Simulation summary

Na₂MnGeO₄ [#7], start: HSE06; spin-polarised G0W0 from HSE06 (with r²SCAN+U's spin-orbit coupling added); band gap by G0W0 from HSE06 with spin-orbit coupling: 4.87 eV; splitting of the conduction edge between the spins by G0W0 from HSE06 with spin-orbit coupling: 0.00 eV; margin from the conduction edge up to the lowest empty d level by G0W0 from HSE06 with spin-orbit coupling: 3.28 eV